DFT results

LDA gives F substituting for O (site 1 of 2) in K2Zn3O4 (space group C2/c) (1 in 16) (remark: doubtful: it includes the strain energy of another functional's geometry) a ΔE_sub of 0.36 eV. r2SCAN predicts that Ta₃Mo₃C₄ (space group P4mm) has an a-axis lattice constant of 3.117 Å and a unit-cell parameter c of 12.55 Å. r2SCAN gives Mn substituting for Ti in MgTi2O4 (space group Fd-3m) (6.25% Mn) (remark: doubtful: the cells may differ in a second way, such as a distortion that only some of them made, so their differences needn't come from the stated change) a density of states N(E) averaged over approximately EF ± 0.4 eV of 0.253 states/eV per atom and a spin polarisation in the vicinity of the Fermi level of 22.63 %. MS0 gives a neutral missing Zr atom (VZr) in Zr₃N (space group R3̄c) (32 atoms per supercell) a density of states N(E) averaged over approximately EF ± 0.4 eV of 0.790 states/eV per atom. r2SCAN gives Zr-site Nb (NbZr) in Y₄ZrSi₃ (space group P3̄1m) (1/4 substitution) an a-axis lattice constant of 8.323 Å, a unit-cell parameter c of 6.185 Å, an average distance from the dopant site to its 8 nearest neighbors of 2.869 Å and a ΔV_atom/V_atom of -1.128 %. HSE06 gives SrCo₂Ga₂ (space group I4/mmm) (remark: doubtful: a missing or small moment may come from starting with too little spin, or none) a density of states N(E) averaged over approximately EF ± 0.2 eV of 0.253 states/eV per atom. PBEsol gives neutral interstitial Te (Teᵢ) in BaMo₆Te₈ (space group R3̄) (30-atom supercell, elemental reference states) a defect formation enthalpy ΔHf of 1.98 eV. SOGGA predicts that a (101̄0)-oriented Zr₆CN₂ surface (space group P3̄1m) (film thickness 19.6 Å) (remark: doubtful: it includes the strain energy of another functional's geometry) has a surface energy per unit area of 2.16 J/m2.